First-principles data

Hg2GaAl [C2/m] | HSE | lowest zone-centre optic mode frequency (negative when imaginary): 43.66 cm-1